Simulation summary

mBJ run on Sn4S3Se5 [Cm] finished: computed largest eigenvalue gap in the neighborhood of the Fermi level = 1.105 eV, computed E_LUMO − E_HOMO = 1.105 eV